First-principles data

[PET-OMat-S (machine-learned potential)] cubic BaZrO3, point defect Ti_Zr, sublattice concentration 1/8: substitution energy = 1.3 eV
[LDA] HgP2 (Cm), point defect Te_P (site 2 of 2), sublattice concentration 1/24 (remark: doubtful: it includes the strain energy of another functional's geometry): substitution energy = 1.1 eV
[r2SCAN] Y2Pd6B (Fm-3m), point defect Zn_Pd, sublattice concentration 1/24: substitution energy = 1.4 eV
[HSE06] Mg2PtPd (Cmmm), point defect Au_Pt, sublattice concentration 1/8: substitution energy = 1.0 eV
[r²SCAN+rVV10] Co2AlGe (Fm-3m), point defect Ga_Al, sublattice concentration 1/8: substitution energy = 0.8 eV
[HSE06] A15 Ti3Ir, point defect Mg_Ir, sublattice concentration 1/8: substitution energy = 3.4 eV
[PET-MAD-S 1.6 (machine-learned potential)] NbMo5PtAg (Pmm2), point defect In_Ag, sublattice concentration 1/4: substitution energy = -1.3 eV
[LDA] FeAl5 (I4/mcm), point defect Hg_Al (2-fold site), sublattice concentration 1/40 (remark: doubtful: it includes the strain energy of another functional's geometry): substitution energy = 0.8 eV
[r2SCAN] Na2RaAs2 (I4/mmm), point defect Sn_As, sublattice concentration 1/18: substitution energy = 1.2 eV
[r2SCAN] MgAl2Se4 (I-42m), point defect P_Se, sublattice concentration 1/20: substitution energy = 2.0 eV
[r²SCAN+D3(BJ)+SOC] In4Ga4As3Sb5 (P1), point defect P_As (site 2 of 2), sublattice concentration 1/6: substitution energy = 0.0 eV
[PBEsol] MgZn2O3 (C2221), point defect Al_Mg, sublattice concentration 1/8: substitution energy = -0.6 eV
[SevenNet-l3i5 (machine-learned potential)] Mg3Zr2 (R-3m), Hf substituting for Zr, 1 in 14: substitution energy = 0.0 eV
[rVV10] Ti2Sn3Se10 (P-1), point defect Te_Se (site 2 of 5), sublattice concentration 1/20: substitution energy = 0.4 eV
[PET-MAD-S 1.6 (machine-learned potential)] LaIr (P63/mmc), Sr substituting for La, 1 in 16: substitution energy = 1.6 eV
[r²SCAN+rVV10] 2H-WSe2 (P63/mmc), point defect Sn_Se, sublattice concentration 1/16 (remark: doubtful: it includes the strain energy of another functional's geometry): substitution energy = 3.3 eV